Q: What does rev-vdW-DF2//r2SCAN+rVV10 give for the reaction [C4H12NSi]* + Ru(tmm)(CO)3 → [C4H12NSi]Ru(tmm)(CO)2* + CO (Ru(tmm)(CO)3 = tricarbonyl(trimethylenemethane)ruthenium) at a full inhibitor layer of bis(dimethylamino)dimethylsilane (bound by SiMe2(NMe2)2 + H* → SiC4H12N* + C2H7N; 1.9 per nm²) on disordered RuO2/Ru(0001) with 3.8 OH nm⁻², a stand-in for ruthenium's native oxide (1.57 nm² supercell) (remark: not checked against measurements; an unconfirmed saddle; its electronic state is in doubt; one patch of a glass that a learned potential made)?
A: The transition-state energy relative to the separated reactants is 1.55 eV and the surface reaction barrier starting from the adsorbed state is 2.02 eV.

Q: What does r2SCAN + spin-orbit coupling give for L12 ZrRh3 (Pm-3m) (remark: not checked against measurements)?
A: The ρ₀λ product (constant mean free path approximation) is 7.43 ×10⁻¹⁶ Ω m².

Q: What does optB88-vdW//rev-vdW-DF2 give for the reaction AlH(acac)* → Al(acac)* + H* on Rh(111) (acac: acetylacetonate) (remark: this method puts whole depositions too far uphill)?
A: The energy of reaction with all species adsorbed separately is 0.05 eV.

Q: What does r2SCAN ΔSCF on r2SCAN+rVV10 geometries give for an F atom (bonded to Hf of the surface; F-surface Hf 1.96 Å) of reacted NF3 (split into NO (with O from the slab, with no bond to the surface) and 3 × F (on Hf)) on bare monoclinic HfO2(-111) (coverage 0.76 per nm²) (remark: its lab check passed, but had no case like this; other products may be lower)?
A: The E_B(F 1s) (adsorbate-free surface E_vac = 0, calibrated to one experimental line) is 689.23 eV.

Task: estimate the rev-vdW-DF2//PBE0-D3(BJ) result for the gas-phase reaction Nb2F10 → 2 NbF5 (remark: not checked against measurements).
Answer: 298 K dissociation enthalpy 67.6 kJ mol⁻¹

Task: estimate the harmonic transition-state theory on rev-vdW-DF2 result for the reaction W(CO)2* → W(CO)* + CO* on Si-terminated tetragonal WSi2(112) (remark: this method missed its lab check on barriers).
Answer: 200 °C forward rate constant, log10(k/s⁻¹) -2.3, 300 °C forward rate constant, log10(k/s⁻¹) 0.2, 400 °C forward rate constant, log10(k/s⁻¹) 2.0 and log10 of the reverse rate constant in s⁻¹ at 300 °C, per site at unit coverages 12.1

Q: What does DFT-r2SCAN give for vacancy-mediated migration of Mo in nickel monoaluminide (Pm-3m) (on the Ni sublattice, in a pair with one Ni vacancy)?
A: The molybdenum Bader net charge in the minimum-energy state is -2.80 e, the m_Mo, lowest-energy state is 0.0 Bohr magnetons, the ΔV_rel (ground state) is 5.1 Å^3, the nearest molybdenum-aluminum separation in the lowest-energy state is 2.54 Å and the nearest molybdenum-nickel separation in the lowest-energy state is 2.89 Å.

Task: estimate the TASK result for oxygen vacancy with incorporated nitrogen near the interface between amorphous Al2O3 and the amorphous InGa3Zn2O8 beneath it (0.3 Å deep in a-InGa3Zn2O8, measured from interface 1) (remark: one site in one model; a metastable level in HSE06; includes a wider rearrangement of the stack; the same calculation in HSE06 missed its lab check).
Answer: (+2/+1) charge transition level above the VBM of amorphous InGa3Zn2O8 1.41 eV

Q: What does PBE0-D3(BJ) give for gaseous ReO3(NEt2)?
A: The μ is 5.53 D, the E_HOMO is -7.70 eV, the calculated ΔE_HOMO-LUMO is 5.23 eV, the zero-point vibrational energy (ZPVE) is 392.0 kJ mol⁻¹, the S°_298 is 451 J/(mol K) and the harmonic frequency of the mode with the highest IR intensity is 1005 cm⁻¹.

Q: What does rev-vdW-DF2//r2SCAN+rVV10 give for RuO4 adsorbed on a full inhibitor layer of aniline (bound by aniline → C6H6N* + ½ H2; 5.4 per nm²), less one molecule per cell, on bare Cu(111) surface (1.48 nm² supercell) (remark: not checked against measurements; it binds more strongly between the inhibitors; the adsorbed precursor is ionized, so this holds only at about one per cell)?
A: The E_ads of the molecule (negative = bound) is -0.53 eV.

Task: estimate the ωB97X-D3(BJ) result for gaseous W(CO)5(NH3) (name: amminepentacarbonyltungsten).
Answer: shortest distance from the central tungsten atom to a ligand carbon atom 1.984 Å, longest W(center)–C(ligand) distance 2.056 Å, distance between W and N 2.344 Å, narrowest C–W–C angle 89 deg, widest C–W–C angle 178 deg and smallest carbon–tungsten–nitrogen angle 91 deg

Q: What does harmonic transition-state theory on RPBE//rev-vdW-DF2 give for the reaction Ru(PhEt)(chd)* → Ru(chd)* + PhEt* on Ru(0001) precovered with 7.5 NH per nm² (1.59 nm² cell, PhEt: ethylbenzene, chd: 1,3-cyclohexadiene) (remark: DFT didn't follow the whole path; may be too fast, as any rise to the separated fragments isn't counted; the reactant is unbound in this method, so this means little)?
A: The 200 °C forward rate constant, log10(k/s⁻¹) is -10.9, the 300 °C forward rate constant, log10(k/s⁻¹) is -6.8 and the 400 °C forward rate constant, log10(k/s⁻¹) is -3.9.